DFT results

Ti₂NbSSe₅ (P3m1, No. 156), +1% biaxial strain parallel to (0001)
functional: r2SCAN
electronic density of states near the Fermi level (within about 0.2 eV): 0.416 states/eV per atom